{"formula": "isolated slab with 6 metal-atom layers built from bulk ferroelectric Pca21 HfO2 in the (001) orientation", "case": "polar axis c, with 2 HCl taken up on each face per 26 Å² cell, faces named by its polarization as cut", "xc": "HSE06 on r2SCAN+rVV10 geometries", "remark": "not checked against measurements; the film left that phase as it relaxed, and what it became depends on the search; sensitive to the arrangement of H", "vacuum level on the side the polarization points toward minus that on the opposite side [eV]": -0.01}
{"formula": "isolated slab with 4 metal-atom layers built from bulk ferroelectric Pca21 Hf0.5Zr0.5O2 in the (111) orientation", "case": "polar axis c, Hf and Zr in alternate planes, with 1 × (OH⁻ added on the positive face and H⁺ added on the negative face) per 45 Å² cell", "xc": "LDA on r2SCAN+rVV10 geometries", "remark": "not checked against measurements; sensitive to the arrangement of H", "vacuum level on the side the polarization points toward minus that on the opposite side [eV]": 0.43}
{"formula": "free-standing wurtzite (P6_3mc) AlN(0001) slab with 6 cation layers", "case": "2×2 cell, with 2 × (Cl⁻ added on the positive face and H⁺ added on the negative face) per 33 Å² cell", "xc": "r2SCAN on r2SCAN+rVV10 geometries", "remark": "not checked against measurements; sensitive to the arrangement of H", "vacuum level on the side the polarization points toward minus that on the opposite side [eV]": -1.11}
{"formula": "isolated slab with 3 metal-atom layers built from bulk ferroelectric Pca21 ZrO2 in the (111) orientation", "case": "polar axis c, with 4 H2O taken up on each face and 1 × (H⁺ taken off on the positive face and H⁺ added on the negative face) per 46 Å² cell", "xc": "HSE06 on r2SCAN+rVV10 geometries", "remark": "not checked against measurements; some molecules are loosely bound and turn easily; sensitive to the arrangement of H", "vacuum level on the side the polarization points toward minus that on the opposite side [eV]": 0.64, "ionisation energy change ΔIE from the bare film (bulk band-edge reference, two-face average) [eV]": -1.47}
{"formula": "free-standing wurtzite (P6_3mc) GaN(0001) slab with 6 cation layers", "case": "2×2 cell, with 3 × (Cl⁻ added on the positive face and H⁺ added on the negative face) per 35 Å² cell", "xc": "PBEsol on r2SCAN+rVV10 geometries", "remark": "not checked against measurements; sensitive to the arrangement of H", "vacuum level on the side the polarization points toward minus that on the opposite side [eV]": 3.58}